Computed values

When the (100) surface of rock-salt PbTe (Fm-3m) is calculated with r2SCAN+rVV10, the E_vac − E_VBM is 4.7 eV. Measurements on PbTe (Fm-3m) find an ionisation energy of 5 eV (sum of gap and electron affinity).